First-principles data

## VTeSe, nanosheet
DFT-PBE results
net magnetic moment: 0.32 μB per atom

## Li2Fe2TeO6 [C2/m]
DFT-r2SCAN results
net magnetic moment: 0.00 μB per atom

## Fe2CuSe4 [Fd-3m]
DFT (LDA) results
net magnetic moment: 0.15 μB per atom

## Pd2CoNi [Fm-3m], at 6 GPa
SCAN results
net magnetic moment: 0.87 μB per atom

## Al5CoW2 [P4/mmm], +1% [100] uniaxial strain
DFT-PBE results
net magnetic moment: 0.20 μB per atom

## Ru2CaSrO6 [I-42m], at a pressure of 12 GPa
DFT-PBEsol results
net magnetic moment: 0.26 μB per atom

## Ni9Fe2Mn [Cmmm], ε_biax = -1.5% in the (001) plane
DFT-PBEsol results
net magnetic moment: 1.18 μB per atom

## In4CoLa [Cmcm]
DFT-PBE results
net magnetic moment: 0.00 μB per atom

## VAlO2Se2 [P-6m2], at a pressure of 2 GPa
DFT (LDA) results
net magnetic moment: 0.06 μB per atom

## ErKH2 [P-3m1], in the unit cell of KLaH2
DFT-r2SCAN results
net magnetic moment: 0.75 μB per atom

## Heusler Ni2MnGe
DFT-r2SCAN results
net magnetic moment: 1.09 μB per atom

## iron phosphorus trisulfide [C2/m], ε_biax = +2.4% in the (001) plane
DFT-r2SCAN results
remark: not the ground state
net magnetic moment: 0.00 μB per atom

## Cr3InO4Cl4, nanosheet, ε_biax = +1.5% in plane
DFT-PBEsol results
net magnetic moment: 0.75 μB per atom

## manganese phosphorus trisulfide [C2/m]
rev-vdW-DF2 results
remark: not the ground state
net magnetic moment: 0.98 μB per atom

## Be2MnCo [Fm-3m]
DFT (LDA) results
net magnetic moment: 0.74 μB per atom

## VTiSr2O6 [P4/mmm], +1.6% (100) biaxial strain, out-of-plane dimension fixed
DFT-PBE results
net magnetic moment: 0.10 μB per atom